{"formula": "TaTiV2O8", "sg": "Cm, No. 8", "case": "-2% equibiaxial strain in (001)", "xc": "PBEsol", "largest spin moment on one atom [μB]": 1.038, "mean in-plane stress, positive in tension [GPa]": -7.662}